According to HSE, H_i at the a-SiO2/a-InGaZnO4 interface (model no. 2) (amorphous InGaZnO4 layer, 0.6 Å away from interface 1, bonded to 1 oxygen when the charge is +1, and to 1 indium and 1 zinc when it is -1) (remark: one site in one model) has a net spin magnetic moment in charge state -1 of 0.00 μ_B, a shortest interatomic distance from the H atom to a bonded neighbour, In, charge state -1 of 1.763 angstrom and a Q(H) from IAO analysis, charge state -1 of -0.32 e.
At the HSE level, a Si dangling bond (backed by two Si and one O) with P in place of the Si near the interface of Al2O3 on Si(001) (0.6 Å into the Si from interface 1, the upper (001) face of Si against Al2O3) (remark: one site in one model) shows a net spin magnetic moment in charge state +1 of 1 μ_B, a shortest interatomic distance from the P atom to a bonded neighbour, O, charge state +1 of 1.592 angstrom, a Q(P) from IAO analysis, charge state +1 of 0.64 e and a max. Hirshfeld spin per atom (P, q = +1) of 0.48 μ_B.
According to HSE, Sn on Mo's site in free-standing monolayer 2H-MoS2 (remark: the spin is unsure; such sites, shapes and spins missed their lab check) has a total magnetic moment (spin only) in charge state +1 of 3 μ_B and a total magnetic moment (spin only) in charge state 0 of 2 μ_B.
At the HSE level, substitutional tin (Sn_Ga) with additional fluorine near the a-Al2O3/a-InGaZnO4 heterointerface (a-InGaZnO4 side of interface 1, d = 0.6 Å) (remark: one site in one model) shows a net spin magnetic moment in charge state +2 of 0.00 μ_B.
According to HSE, an adatom of W on free-standing monolayer h-BN (remark: such sites, shapes and spins missed their lab check) has a total magnetic moment (spin only) in charge state +1 of 5 μ_B, a d_NN(W–N), q = +1 of 2.15 angstrom, a Bader charge of W for the defect in charge state +1 of 0.75 e, a total magnetic moment (spin only) in charge state 0 of 6 μ_B, a d_NN(W–B), q = 0 of 3.36 angstrom and a Bader charge of W for the defect in charge state 0 of 0.04 e.
At the HSE level, an O vacancy with added F near the interface of Al2O3 on Al0.25Ga0.75N(0001) (0.8 Å into the amorphous Al2O3 from interface 1, the Ga face, (0001), of Al0.25Ga0.75N against Al2O3) (remark: one site in one model) shows a net spin magnetic moment in charge state +1 of 0.00 μ_B, a shortest interatomic distance from the F atom to a bonded neighbour, Al, charge state +1 of 1.9 angstrom and a Q(F) from IAO analysis, charge state +1 of -0.44 e.
According to HSE, substitutional C on the Si site near the SiO2/4H-SiC(1-100) interface (4-fold C-coordinated site in 4H-SiC, 5.5 Å away from interface 1) (remark: one site in one model) has a net spin magnetic moment in charge state 0 of 0.00 μ_B, a d_min of the C atom (bond to C, q = 0) of 1.648 angstrom and a Q(C) from IAO analysis, charge state 0 of 0.09 e.
According to HSE, Te on S's site in free-standing monolayer 1T-ZrS2 (remark: such sites, shapes and spins missed their lab check) has a total magnetic moment (spin only) in charge state 0 of 0.0 μ_B, a d_NN(Te–Zr), q = 0 of 2.91 angstrom and a Bader charge of Te for the defect in charge state 0 of -0.85 e.
According to HSE, Ir_Pd in free-standing monolayer penta-PdSe2 (remark: the spin is unsure; such sites, shapes and spins missed their lab check) has a total magnetic moment (spin only) in charge state +1 of 2 μ_B.
According to HSE, an adatom of Se on the Se face on free-standing monolayer WSSe (Janus 2H) (remark: such sites, shapes and spins missed their lab check) has a total magnetic moment (spin only) in charge state 0 of 0.0 μ_B and a total magnetic moment (spin only) in charge state -1 of 1 μ_B.
At the HSE06+D3(BJ) level, an O vacancy near the a-HfO2/monolayer-MoS2 interface (layer: amorphous HfO2, distance from interface 1: 2.1 Å, bonded atoms: 3 Hf) (remark: one site in one model) shows a net spin magnetic moment in charge state +2 of 0.00 μ_B and a nearest Hf–Hf spacing across the vacancy for q = +2 of 3.58 angstrom.
According to HSE, P on Se's site in free-standing monolayer 2H-MoSe2 (remark: such sites, shapes and spins missed their lab check) has a total magnetic moment (spin only) in charge state +1 of 0.0 μ_B, a d_NN(P–Mo), q = +1 of 2.29 angstrom, a Bader charge of P for the defect in charge state +1 of -0.35 e, a total magnetic moment (spin only) in charge state 0 of 1 μ_B, a d_NN(P–Mo), q = 0 of 2.36 angstrom and a Bader charge of P for the defect in charge state 0 of -0.44 e.
At the HSE level, an N vacancy near the Si3N4/polar-Al0.25Ga0.75N interfaces (1.2 Å into the amorphous Si3N4 from interface 1, the metal face, (0001), of Al0.25Ga0.75N against Si3N4, at a site bonded to 1 Ga + 2 Si) (remark: one site in one model) shows a net spin magnetic moment in charge state +1 of 0.00 μ_B and a shortest interatomic distance across the vacant site, Si-Ga, for charge state q = +1 of 2.87 angstrom.
According to HSE, near-interface V_O in a SiO2/Si3N4 stack (layer: amorphous SiO2, distance from interface 2: 0.2 Å, bonded atoms: 2 Si) (remark: one site in one model; the defect moves or rebonds away from this site) has a net spin magnetic moment in charge state +1 of 1 μ_B, a nearest Si–Si spacing across the vacancy for q = +1 of 3.11 angstrom and a max. Hirshfeld spin per atom (Si, q = +1) of 0.63 μ_B.
According to HSE, oxygen vacancy (V_O) in the vicinity of the SiO2/Si(001) interface (layer: amorphous SiO2, distance from interface 2: 1.5 Å, bonded atoms: 2 Si) (remark: one site in one model) has a net spin magnetic moment in charge state 0 of 0.00 μ_B and a nearest Si–Si spacing across the vacancy for q = 0 of 2.40 angstrom.
At the HSE level, Ni adsorbed on free-standing monolayer 1T-HfS2 (remark: such sites, shapes and spins missed their lab check) shows a total magnetic moment (spin only) in charge state +2 of 2 μ_B, a d_NN(Ni–S), q = +2 of 2.24 angstrom, a perpendicular height of the Ni atom above the sheet's outermost atomic plane for q = +2 of 1.03 angstrom, a Bader charge of Ni for the defect in charge state +2 of 0.92 e, a total magnetic moment (spin only) in charge state +1 of 1 μ_B and a d_NN(Ni–S), q = +1 of 2.23 angstrom.
According to HSE, an N dangling bond (backed by two Si and one Ga) near the interface of Si3N4 on the polar faces of GaN (1.4 Å into the amorphous Si3N4 from interface 1, the Ga face, (0001), of GaN against Si3N4) (remark: one site in one model) has a net spin magnetic moment in charge state -1 of 0.00 μ_B, a shortest interatomic distance from the N atom to a bonded neighbour, Si, charge state -1 of 1.721 angstrom and a Q(N) from IAO analysis, charge state -1 of -1.02 e.
According to HSE, a near-interface hydrogen interstitial in HfO2/SiO2/strained Si0.75Ge0.25(001) (lattice-matched in plane to Si) (0.7 Å into the amorphous SiO2 from interface 4, the lower (001) face of Si0.75Ge0.25 against SiO2, bonded to 1 O at charge +1, bonded to 1 Si at charge -1) (remark: one site in one model; its depth differs with its charge) has a net spin magnetic moment in charge state +1 of 0.00 μ_B, a shortest interatomic distance from the H atom to a bonded neighbour, O, charge state +1 of 0.976 angstrom and a Q(H) from IAO analysis, charge state +1 of 0.40 e.
At the HSE level, free-standing single layer of 1T-SnS2 with one S atom missing (remark: such sites, shapes and spins missed their lab check) shows a total magnetic moment (spin only) in charge state +2 of 0.0 μ_B, a total magnetic moment (spin only) in charge state +1 of 1 μ_B, a total magnetic moment (spin only) in charge state 0 of 0.0 μ_B, a total magnetic moment (spin only) in charge state -1 of 1 μ_B and a total magnetic moment (spin only) in charge state -2 of 0.0 μ_B.
According to HSE, interstitial H near the orthorhombic Hf0.5Zr0.5O2(100)/amorphous Al2O3 interface (2.5 Å from interface 2 in a-Al2O3, bonded to 1 O for q = +1 and to 2 Al for q = -1) (remark: one site in one model) has a net spin magnetic moment in charge state 0 of 1 μ_B, a shortest interatomic distance from the H atom to a bonded neighbour, Al, charge state 0 of 1.869 angstrom, a Q(H) from IAO analysis, charge state 0 of 0.04 e and a max. Hirshfeld spin per atom (H, q = 0) of 0.39 μ_B.
At the HSE level, oxygen vacancy (V_O) in the vicinity of the GeO2/Ge(001) interface (layer: amorphous GeO2, distance from interface 2: 0.1 Å, bonded atoms: 2 Ge) (remark: one site in one model) shows a net spin magnetic moment in charge state -2 of 0.00 μ_B and a nearest Ge–Ge spacing across the vacancy for q = -2 of 3.55 angstrom.
According to HSE, interstitial H near the Si(001)/Si3N4 interface (8.5 Å into Si from interface 1, 2 Si bonds at q = +1, 1 Si bonds at q = -1) (remark: one site in one model) has a net spin magnetic moment in charge state 0 of 1 μ_B, a shortest interatomic distance from the H atom to a bonded neighbour, Si, charge state 0 of 1.605 angstrom, a Q(H) from IAO analysis, charge state 0 of -0.11 e and a max. Hirshfeld spin per atom (Si, q = 0) of 0.22 μ_B.
According to HSE, defect complex V_O + 2 H near the heterointerface of an amorphous HfO2 film on amorphous In2O3 (a-HfO2 side of interface 1, d = 1.0 Å) (remark: one site in one model) has a net spin magnetic moment in charge state +2 of 0.00 μ_B.
At the HSE level, Se-site Y in free-standing 1T-PtSe2 single layer (remark: the same atoms are lower as another defect; such sites, shapes and spins missed their lab check) shows a total magnetic moment (spin only) in charge state +1 of 0.0 μ_B, a d_NN(Y–Pt), q = +1 of 2.66 angstrom, a Bader charge of Y for the defect in charge state +1 of 1.93 e, a total magnetic moment (spin only) in charge state 0 of 1 μ_B, a d_NN(Y–Pt), q = 0 of 2.62 angstrom and a Bader charge of Y for the defect in charge state 0 of 1.82 e.